According to r²SCAN, an O atom (of a hydroxyl; neighbours Ga at 1.90 Å (which has 4 O), Ga at 2.06 Å (5 O); H at 0.977 Å; 0.98 Å from the defect) at interstitial H (charge +1; as a hydroxyl; nearest metals Ga at 2.4 Å, Ga at 2.6 Å, Ga at 2.9 Å, Ga at 2.9 Å and In at 3.1 Å) in amorphous ternary oxide containing indium and gallium in a mole ratio of 1 to 5 (remark: not checked against measurements; a learned potential made the glass; includes a lasting rearrangement of the glass; without the cell's charged background, about 0.2 eV higher per unit of positive charge; with the core hole its sign may differ) has an initial-state O 1s binding-energy shift (relative to its element's mean in the defect-free film) of 0.93 eV and an initial-state O 1s binding-energy shift (relative to the same atom without the defect) of 0.96 eV.
At the r²SCAN level, an O atom (bonded to 4 Zn; 3.42 Å from the defect) at an O vacancy holding two H (charge 0; as two H on metals; the missing O was bonded to 1 Ga and 3 Zn; nearest metals Zn at 1.6 Å, Ga at 2.0 Å, Zn at 2.2 Å, Zn at 2.3 Å and Ga at 3.3 Å) in amorphous ternary oxide containing gallium and zinc in a mole ratio of 1 to 5 (remark: not checked against measurements; a learned potential made the glass; with the core hole its sign may differ) shows an initial-state O 1s binding-energy shift (relative to its element's mean in the defect-free film) of 0.20 eV and an initial-state O 1s binding-energy shift (relative to the same atom without the defect) of -0.19 eV.
At the r²SCAN level, an O atom (of a hydroxyl; neighbours Zn at 2.02 Å (which has 4 O), Zn at 2.08 Å (4 O), In at 2.46 Å (5 O); H at 0.989 Å; 0.99 Å from the defect) at interstitial H (charge +1; as a hydroxyl; nearest metals Zn at 2.2 Å, Zn at 2.4 Å, Ga at 2.4 Å, In at 2.7 Å and Zn at 2.8 Å) in amorphous indium gallium zinc oxide with an atomic ratio of In:Ga:Zn = 1:3:6 (remark: not checked against measurements; a learned potential made the glass; without the cell's charged background, about 0.2 eV higher per unit of positive charge; with the core hole its sign may differ) shows an initial-state O 1s binding-energy shift (relative to its element's mean in the defect-free film) of 0.97 eV and an initial-state O 1s binding-energy shift (relative to the same atom without the defect) of 0.98 eV.
According to r²SCAN, an O atom (bonded to 1 In and 2 Ga; 3.09 Å from the defect) at interstitial H (charge +1; as a hydroxyl; nearest metals Ga at 2.5 Å, In at 2.7 Å, In at 2.7 Å, Ga at 2.8 Å and In at 3.1 Å) in amorphous ternary oxide containing indium and gallium in a mole ratio of 1 to 1 (remark: not checked against measurements; a learned potential made the glass; without the cell's charged background, about 0.2 eV higher per unit of positive charge; with the core hole its sign may differ) has an initial-state O 1s binding-energy shift (relative to its element's mean in the defect-free film) of 0.17 eV and an initial-state O 1s binding-energy shift (relative to the same atom without the defect) of 0.43 eV.
According to r²SCAN, an O atom (bonded to 4 Zn; 3.21 Å from the defect) at an O vacancy (charge 0; the missing O was bonded to 2 In and 2 Zn; nearest metals Zn at 1.8 Å, In at 2.2 Å, In at 2.2 Å, Zn at 2.4 Å and Zn at 3.1 Å) in amorphous ternary oxide containing indium and zinc in a mole ratio of 1 to 3 (remark: not checked against measurements; a learned potential made the glass; it may ionize in a larger cell; with the core hole its sign may differ) has an initial-state O 1s binding-energy shift (relative to its element's mean in the defect-free film) of 0.30 eV and an initial-state O 1s binding-energy shift (relative to the same atom without the defect) of 0.10 eV.
According to r²SCAN, an O atom (bonded to 3 In and 2 Zn; 3.30 Å from the defect) at an O vacancy with one H 2.4 Å away (charge -1; as H on metal; the missing O was bonded to 2 In and 2 Zn; the metals nearest to the vacant site are In at 1.8 Å, Zn at 2.2 Å, In at 2.4 Å, Zn at 2.4 Å and Zn at 3.5 Å) in amorphous ternary oxide containing indium and zinc in a mole ratio of 1 to 2 (remark: not checked against measurements; a learned potential made the glass; it may ionize in a larger cell; metals trap two of the electrons, and in HSE06 such forms are almost never as stable as charge +1; without the cell's charged background, about 0.2 eV higher per unit of positive charge; with the core hole its sign may differ) has an initial-state O 1s binding-energy shift (relative to its element's mean in the defect-free film) of 0.01 eV and an initial-state O 1s binding-energy shift (relative to the same atom without the defect) of -0.01 eV.
At the r²SCAN level, an O atom (bonded to 3 Ga; 3.02 Å from the defect) at an O vacancy (charge +2; the missing O was bonded to 3 Ga; nearest metals Ga at 1.8 Å, Ga at 2.0 Å, Ga at 2.4 Å, Ga at 3.2 Å and Ga at 3.2 Å) in amorphous Ga-Zn oxide (Ga:Zn = 5:1) (remark: not checked against measurements; a learned potential made the glass; without the cell's charged background, about 0.2 eV higher per unit of positive charge; with the core hole its sign may differ) shows an initial-state O 1s binding-energy shift (relative to its element's mean in the defect-free film) of 0.07 eV and an initial-state O 1s binding-energy shift (relative to the same atom without the defect) of 0.12 eV.
According to r²SCAN, an O atom (bonded to 3 In and 1 Zn; 3.37 Å from the defect) at interstitial H (charge -1; as a hydroxyl; nearest metals Zn at 2.3 Å, Zn at 2.6 Å, In at 2.7 Å, In at 2.9 Å and In at 2.9 Å) in amorphous indium gallium zinc oxide with an atomic ratio of In:Ga:Zn = 5:1:6 (remark: not checked against measurements; a learned potential made the glass; it may ionize in a larger cell; metals trap two of the electrons, and in HSE06 such forms are almost never as stable as charge +1; includes a lasting rearrangement of the glass; without the cell's charged background, about 0.2 eV higher per unit of positive charge; with the core hole its sign may differ) has an initial-state O 1s binding-energy shift (relative to its element's mean in the defect-free film) of 0.32 eV and an initial-state O 1s binding-energy shift (relative to the same atom without the defect) of 0.07 eV.
According to r²SCAN, an O atom (bonded to 4 Zn; 3.37 Å from the defect) at an O vacancy with one H 3.9 Å away (charge -1; as H on metal; the missing O was bonded to 4 Zn; the metals nearest to the vacant site are Zn at 1.6 Å, Zn at 1.8 Å, Zn at 1.9 Å, Zn at 2.1 Å and Zn at 2.9 Å) in amorphous ternary oxide containing gallium and zinc in a mole ratio of 1 to 2 (remark: not checked against measurements; a learned potential made the glass; it may ionize in a larger cell; metals trap two of the electrons, and in HSE06 such forms are almost never as stable as charge +1; without the cell's charged background, about 0.2 eV higher per unit of positive charge; with the core hole its sign may differ) has an initial-state O 1s binding-energy shift (relative to its element's mean in the defect-free film) of -0.17 eV and an initial-state O 1s binding-energy shift (relative to the same atom without the defect) of 0.02 eV.
At the r²SCAN level, an O atom (bonded to 3 In and 1 Ga; 2.65 Å from the defect) at an O vacancy holding one H (charge -1; as H on metal; the missing O was bonded to 2 Ga; nearest metals Ga at 1.9 Å, Ga at 2.3 Å, Zn at 2.6 Å, Ga at 2.9 Å and Zn at 3.0 Å) in amorphous In-Ga-Zn oxide (In:Ga:Zn = 1:4:1) (remark: not checked against measurements; a learned potential made the glass; metals trap two of the electrons, and in HSE06 such forms are almost never as stable as charge +1; without the cell's charged background, about 0.2 eV higher per unit of positive charge; with the core hole its sign may differ) shows an initial-state O 1s binding-energy shift (relative to its element's mean in the defect-free film) of -0.06 eV and an initial-state O 1s binding-energy shift (relative to the same atom without the defect) of 0.01 eV.
At the r²SCAN level, an O atom (bonded to 1 In, 1 Ga and 1 Zn; 4.00 Å from the defect) at interstitial H (charge -1; as H on metal; nearest metals Ga at 1.6 Å, Ga at 1.8 Å, Ga at 2.8 Å, In at 3.0 Å and Ga at 3.2 Å) in amorphous indium gallium zinc oxide with an atomic ratio of In:Ga:Zn = 1:2:1 (remark: not checked against measurements; a learned potential made the glass; usually not the lowest form at this charge; without the cell's charged background, about 0.2 eV higher per unit of positive charge; with the core hole its sign may differ) shows an initial-state O 1s binding-energy shift (relative to its element's mean in the defect-free film) of -0.17 eV and an initial-state O 1s binding-energy shift (relative to the same atom without the defect) of 0.04 eV.
At the r²SCAN level, an O atom (bonded to 2 Ga and 1 Zn; 3.11 Å from the defect) at an O vacancy holding one H (charge +1; as H on metal; the missing O was bonded to 3 Ga; nearest metals Ga at 1.6 Å, Ga at 2.7 Å, Ga at 3.2 Å, Ga at 3.4 Å and Zn at 3.4 Å) in amorphous ternary oxide containing gallium and zinc in a mole ratio of 2 to 1 (remark: not checked against measurements; a learned potential made the glass; without the cell's charged background, about 0.2 eV higher per unit of positive charge; with the core hole its sign may differ) shows an initial-state O 1s binding-energy shift (relative to its element's mean in the defect-free film) of -0.15 eV and an initial-state O 1s binding-energy shift (relative to the same atom without the defect) of 0.05 eV.
According to r²SCAN, an O atom (bonded to 3 Ga; 3.59 Å from the defect) at an O vacancy holding two H (charge 0; as two H on metals; the missing O was bonded to 2 In and 2 Ga; nearest metals Ga at 2.2 Å, In at 2.3 Å, In at 2.4 Å, Ga at 2.5 Å and In at 3.4 Å) in amorphous indium gallium zinc oxide with an atomic ratio of In:Ga:Zn = 2:3:1 (remark: not checked against measurements; a learned potential made the glass; with the core hole its sign may differ) has an initial-state O 1s binding-energy shift (relative to its element's mean in the defect-free film) of 0.81 eV and an initial-state O 1s binding-energy shift (relative to the same atom without the defect) of 0.14 eV.
According to r²SCAN, an O atom (bonded to 3 In; 2.66 Å from the defect) at an O vacancy holding two H (charge 0; as two H on metals; the missing O was bonded to 1 In, 1 Ga and 1 Zn; nearest metals Ga at 1.7 Å, Zn at 2.1 Å, In at 2.2 Å, Zn at 3.4 Å and Ga at 3.5 Å) in amorphous indium gallium zinc oxide with an atomic ratio of In:Ga:Zn = 2:1:2 (remark: not checked against measurements; a learned potential made the glass; with the core hole its sign may differ) has an initial-state O 1s binding-energy shift (relative to its element's mean in the defect-free film) of -0.57 eV and an initial-state O 1s binding-energy shift (relative to the same atom without the defect) of -0.24 eV.
At the r²SCAN level, an O atom (bonded to 4 In; 3.84 Å from the defect) at an O vacancy (charge 0; the missing O was bonded to 3 In and 1 Zn; nearest metals In at 1.8 Å, In at 2.1 Å, Zn at 2.4 Å, In at 2.4 Å and Ga at 2.9 Å) in amorphous In-Ga-Zn oxide (In:Ga:Zn = 3:1:1) (remark: not checked against measurements; a learned potential made the glass; with the core hole its sign may differ) shows an initial-state O 1s binding-energy shift (relative to its element's mean in the defect-free film) of 0.41 eV and an initial-state O 1s binding-energy shift (relative to the same atom without the defect) of 0.12 eV.
According to r²SCAN, an O atom (bonded to 3 In; 3.12 Å from the defect) at an O vacancy holding one H (charge -1; as H on metal; the missing O was bonded to 4 In; nearest metals In at 2.0 Å, In at 2.3 Å, In at 2.3 Å, In at 2.3 Å and In at 3.6 Å) in amorphous ternary oxide containing indium and gallium in a mole ratio of 3 to 1 (remark: not checked against measurements; a learned potential made the glass; it may ionize in a larger cell; metals trap two of the electrons, and in HSE06 such forms are almost never as stable as charge +1; without the cell's charged background, about 0.2 eV higher per unit of positive charge; with the core hole its sign may differ) has an initial-state O 1s binding-energy shift (relative to its element's mean in the defect-free film) of -0.18 eV and an initial-state O 1s binding-energy shift (relative to the same atom without the defect) of -0.08 eV.